Simulation summary

SrP3 (space group C2/m) by r²SCAN+rVV10 => density 3.42 g/cm3, energy relative to the most stable decomposition products -40 meV per atom, E_coh 3.94 eV per atom, total density of states (TDOS) at EF 0.01 per eV per atom
SrBi2Te4 (space group R-3m) by r²SCAN => density 6.52 g/cm3, energy relative to the most stable decomposition products 38 meV per atom, E_coh 2.94 eV per atom
CuAlTe2 (space group P-4m2) by r²SCAN => density 5.24 g/cm3, E_coh 3.42 eV per atom [lab value: CuAlTe2 (chalcopyrite, I-42d): density 5.5 g/cm³]
TlSn4SbO12 (space group P21212) by r²SCAN => density 7.54 g/cm3, energy relative to the most stable decomposition products 37 meV per atom, E_coh 4.50 eV per atom